First-principles data

DFT-PBE gives LaNiC2 (Amm2) a D_calc of 6.57 g/cm³, a decomposition energy ΔEd (compound minus competing phases) of -32 meV per atom, a cohesive energy of the solid of 6.43 eV per atom and a Fermi-level density of states of 0.55 per eV per atom.

DFT-HSE06 predicts that BrF2 (C2) has a computed band gap of 3.62 eV.

r²SCAN+rVV10 predicts that rhombohedral CaBi2S3Br2 (R-3m) has a cell volume per atom of 28.3 A^3/atom.

Measurements on PbS (Fm-3m) find a cohesive energy of 574.2 kJ/mol (standard enthalpy of atomisation at 298 K). Measurements on PbS (galena, Fm-3m) find a density of 7.58 g/cm³ (specific gravity). DFT-PBE predicts that PbS (Ima2) has a D_calc of 4.07 g/cm³, a decomposition energy ΔEd (compound minus competing phases) of 141 meV per atom and a cohesive energy of the solid of 3.41 eV per atom.